- aqueous-phase conversion of [Co(C2HO4)(H2O)5]⁺ to [Co(C2O4)(H2O)4] with release of H2O and H⁺, ligand, in any protonation state: oxalate: r2SCAN-D4/SMD//B3LYP-D4 with no outer waters and a literature proton hydration energy (remark: the same calculation in ωB97M-V/SMD missed its lab check; the method's mean absolute error on like measurements is 4.0 log units) pK_a at 25 °C -2.2
- alpha-Al2O3, nitrogen substitutional on oxygen, charge +2, spin 1/2, about C1 symmetry, nucleus: O with 4 Al at 1.85 to 2.01 Å, 2.41 Å from the atom with the most spin: HSE06 ¹⁷O HFC principal value Aii (lowest in magnitude) -0.82 MHz, intermediate-magnitude principal value of the ¹⁷O hyperfine tensor -0.89 MHz, largest-magnitude principal value of the ¹⁷O hyperfine tensor -44.0 MHz, core spin-polarisation contribution to A_iso(¹⁷O) 11.6 MHz
- S-doped GaN (P63mc, 6.25% of N sites substituted, 2.7×10²¹ cm⁻³), periodically repeated neutral dopants, lattice constants fixed at the undoped r2SCAN values, no SOC: LAK on r2SCAN geometries (remark: not checked against measurements; its carriers are neither clearly free nor bound) shift of the valence band maximum on doping, referenced to the host atomic cores -0.042 eV, remaining spectral weight at the top of the valence band 94 %, S character of the VBM 7.5 %
- a-In–Ga–Zn–O with cation ratio In:Ga:Zn = 1:1:2, O atom (bonded to 2 In and 1 Ga; 3.98 Å from the defect) at an O vacancy holding two H (charge +2; as one H on metal and a hydroxyl; the missing O was bonded to 1 In and 3 Zn; nearest metals Zn at 2.0 Å, Zn at 2.0 Å, In at 2.1 Å, Zn at 2.4 Å and Zn at 3.6 Å): HSE06 on r2SCAN geometries (remark: such values missed their lab check; a learned potential made the glass) ¹⁷O C_Q 5.16 MHz
- Si3N4, N recoil, β-Si3N4 structure, on a threefold axis, bonded to 3 Si, 182-atom cell at 0 K, kicked along [-0.81 1 -0.19 -0.42], 18° from pointing at a bonded neighbour, on a line that passes 0.6 Å from the Si atom 1.6 Å ahead, one trajectory after a recoil of 32.6 eV: r2SCAN molecular dynamics ΔE_pot at 26.92 fs (relative to the pristine crystal) 17.68 eV, ΔE_pot at 38.41 fs (relative to the pristine crystal) 24.62 eV, ΔE_pot at 57.92 fs (relative to the pristine crystal) 26.12 eV, ΔE_pot at 87.71 fs (relative to the pristine crystal) 21.27 eV, ΔE_pot at 130.21 fs (relative to the pristine crystal) 19.70 eV, ΔE_pot at 197.01 fs (relative to the pristine crystal) 20.36 eV
- the reaction CH3CH2CHC* → CH3CHCHC* + H* on Sc/Si-terminated ScSi(010) (axes c < a < b): r2SCAN+rVV10//rev-vdW-DF2 (remark: the same calculation in rev-vdW-DF2 missed its lab check; the program warned about an electronic state) activation energy from the adsorbed reactant 0.89 eV
- (301)[010] symmetric tilt grain boundary in θ-CuAl2: RPBE (remark: not checked against measurements) separation work 1.86 J/m²
- near-interface V_N in a SiO2/Si3N4 stack, interface 1, depth 3.1 Å into a-Si3N4, 3 silicon neighbors: TASK (remark: one site in one model; a metastable level in HSE06; the glass itself may hold the carrier; the same calculation in HSE06 missed its lab check) +3/+2 CTL referenced to the VBM of amorphous Si3N4 0.05 eV
- (2×1)-reconstructed Si(100) surface with each dimer atom capped by a single F, etch step F2(g) → F (on a further Si and a further Si) + F (on the site's neighbour Si), with the surface's Si-Si parted (the first reaction of F2 near the Si-Si dimer bond of (*O)2(*SiF)SiF; O inserted in two of its back bonds), 1.18 nm² surface cell: r2SCAN+rVV10 scissile F–F bond length in the transition-state geometry 1.43 Å
- reaction cyclo[CH2CH2CH2CH2CH2CH2]* → cyclo[CH2CH2CH2CH2CH2CH]* + H* on Mo/N-terminated β-Mo2N(001): RPBE//rev-vdW-DF2 TS energy vs. gas-phase reactant 1.45 eV
- a-In–Ga–Zn–O with cation ratio In:Ga:Zn = 5:1:6, In atom (neighbours O at 2.04, 2.08, 2.12, 2.20 and 2.24 Å; nearest metal In at 3.02 Å; 3.03 Å from the defect) at interstitial H (charge 0; as H on metal; nearest metals Zn at 1.7 Å, Zn at 1.7 Å, In at 3.0 Å, Ga at 3.3 Å and Zn at 3.7 Å): LAK on r2SCAN geometries (remark: a learned potential made the glass; the structure isn't a minimum in HSE06; this form is never the stable one in HSE06) local s spin magnetization inside the PAW sphere -0.002 electrons, p-orbital spin population in the atom's PAW sphere -0.002 electrons, d-projected spin population within the atomic PAW sphere 0.000 electrons
- amorphous SiO2 with 4.1 OH per 100 Å² of surface, reaction [CHO2]* + MoCl5 → Cl* + [CHO2]MoCl4 at a full inhibitor layer of HCOOH (bound by HCOOH + OH* → CHO2* + H2O; 4.1 per nm²), less one molecule per cell,, 1.45 nm² supercell: r2SCAN+rVV10 (remark: an unconfirmed saddle; one patch of a glass that a learned potential made; the slab has a lower form) d(Mo–O) of the reacting pair at the TS 2.57 Å, d(Cl–Si) of the reacting pair at the TS 2.19 Å, d(Mo–Cl) of the reacting pair at the TS 3.09 Å, d(O–Si) of the reacting pair at the TS 1.88 Å
- Al-doped polar orthorhombic (Pca2_1) Hf0.5Zr0.5O2 with Al on 6.25% of cation sites, compensating vacancies on 1.56% and uncompensated vacancies on 3.12% of the O sites, stress-free, single Hf15Zr15Al2O61 special quasirandom structure, collective polarization reversal through the nonpolar tetragonal intermediate: LDA (remark: not checked against measurements) switching barrier Eb 68.8 meV per formula unit, reaction energy of polarization switching, E_final − E_initial, without dopant rearrangement 59.0 meV per formula unit, Psp (half the switching charge along c) 54.2 μC/cm²
- amorphous InGaZnO4 with a low mass density of 4.75 g cm⁻³, O atom (bonded to 2 In, 1 Ga and 1 Zn; 2.71 Å from the defect) at an O vacancy (charge 0; the missing O was bonded to 2 Ga and 1 Zn; nearest metals Ga at 2.1 Å, Ga at 2.4 Å, Zn at 2.6 Å, In at 3.6 Å and In at 3.6 Å): LAK on r2SCAN geometries (remark: such values missed their lab check; a learned potential made the glass) ¹⁷O C_Q -3.48 MHz
- reaction RuCp2(g) → Ru(s) + 5 C2H2(g): rev-vdW-DF2 (remark: this method missed its lab check, putting depositions too far uphill) reaction energy (electronic) 10.55 eV, ΔrG at 200 °C, pi = 1 bar for every gas 6.73 eV, ΔrG at 300 °C, pi = 1 bar for every gas 6.02 eV, ΔrG at 400 °C, pi = 1 bar for every gas 5.30 eV
- fluorite-type PtSn2, r2SCAN-relaxed structure: PBEsol + Boltzmann transport with a constant mean free path (remark: the same calculation in r2SCAN missed its lab check; the mean Hall coefficient's sign depends on the scattering that is assumed) ordinary RH at 295 K (low-field limit, negative if electron-like) -1.15 ×10⁻¹⁰ m³/C
- amorphous HfO2 with 6.7 OH per 100 Å² of surface, reaction O-[C4H12NSi]* + HfCl4 → O-HfCl3* + [C4H12NSi]Cl at a full inhibitor layer of bis(dimethylamino)dimethylsilane (bound by SiMe2(NMe2)2 + H* → SiC4H12N* + C2H7N; 1.7 per nm²), less one molecule per cell,, at a gas pressure of 10 Pa, in a 1.19 nm² simulation cell: transition-state theory on rev-vdW-DF2//r2SCAN+rVV10 (remark: not checked against measurements; from a constrained structure, not a true saddle; one patch of a glass that a learned potential made; other bonds change too; with estimated vibrations) log10(r_net / s⁻¹) per site at 150 °C, competing reactions neglected -7.0, log10(r_net / s⁻¹) per site at 250 °C, competing reactions neglected -3.2, log10(r_net / s⁻¹) per site at 350 °C, competing reactions neglected -0.7
- SnCl4 adsorbed on hydroxylated monoclinic ZrO2(-111), with 4.5 bridging OH per nm², coverage 0.75 per nm², intact: ωB97M-V//r2SCAN+rVV10 (remark: not checked against measurements; a bond of the surface opens) adsorption energy, defined as E(adsorbate/surface) − E(surface) − E(free adsorbate) -2.78 eV
- dangling bond of Si3≡Si• type near the Si(001)/HfO2 interface, 0.7 Å into the Si from interface 2, the lower (001) face of Si against HfO2, total charge +1, reaction: Si-H + H on an anion → bare Si + H2: HISS (remark: one path at one site in one model; may include a change elsewhere in the stack; the same calculation in HSE06 missed its lab check) initial-state energy relative to the isolated neutral dangling bond, gas-phase H2 and a hole at the Si valence-band maximum -2.07 eV, relative energy of the transition state (zero: isolated neutral dangling bond + gaseous H2 + hole at the top of the Si valence band) 0.02 eV, final-state energy EFS measured from the separated neutral dangling bond, gas-phase H2 and hole at the top of the Si valence band -0.12 eV
- Co interstitial in a-HfSiO4, q = +1, average of the lowest-energy sites of the cells: r2SCAN (remark: a learned potential made the glass) Bader charge on the Co atom 0.83 e, total magnetic moment 2 μ_B
- amorphous In-Ga oxide (In:Ga = 3:1), Ga atom (neighbours O at 1.80, 1.86 and 1.87 Å; H at 1.62 Å; nearest metal In at 3.01 Å; 1.62 Å from the defect) at an O vacancy holding one H (charge +1; as H on metal; the missing O was bonded to 1 In and 2 Ga; nearest metals Ga at 1.7 Å, In at 2.2 Å, Ga at 2.4 Å, Ga at 2.7 Å and Ga at 3.5 Å): HSE06 ΔSCF on r2SCAN geometries (remark: not checked against measurements; a learned potential made the glass; without the cell's charged background, about 0.2 eV higher per unit of positive charge) core-electron binding energy shift ΔCEBE of Ga 2p from the Ga mean in the defect-free film 0.04 eV
- amorphous In-Ga-Zn oxide (In:Ga:Zn = 1:3:2), O atom (bonded to 3 Ga and 1 Zn; 2.67 Å from the defect) at interstitial H (charge +1; as a hydroxyl; nearest metals Ga at 2.5 Å, In at 2.6 Å, Zn at 2.7 Å, Ga at 2.9 Å and Ga at 3.3 Å): LAK on r2SCAN geometries (remark: such values missed their lab check; a learned potential made the glass) ¹⁷O C_Q -2.20 MHz
- gas-phase dissociative ionization e⁻ + SiMe3(OAc) → SiMe2(OAc)⁺ + CH3 + 2 e⁻: B2GP-PLYP-D3(BJ)//ωB97X-D3(BJ) (remark: not checked against measurements) thermochemical threshold at 0 K 9.14 eV
- CFBr⁻ formation by electron attachment to gas-phase CFClBr with loss of a neutral chlorine atom: ωB97M-V//ωB97X-D3(BJ) (remark: not checked against measurements) thermochemical threshold at 0 K 1.29 eV